reaction Mo(PhEt)* → Mo(cyclo[C(CHCH3)CHCHCHCHCH])* + H* on Mo(321), PhEt: ethylbenzene | RPBE//rev-vdW-DF2 (remark: the barrier may be too low, as DFT didn't follow the whole path) | barrier height from the adsorbed reactant to the transition state 0.10 eV
the reaction cyclo[C(CH2CH2)CHCHCHCH]* → cyclo[C(CHCH2)CHCHCHCH]* + H* on Ru(10-11) | optB88-vdW//rev-vdW-DF2 (remark: the same calculation in rev-vdW-DF2 missed its lab check) | barrier height from the adsorbed reactant to the transition state 0.28 eV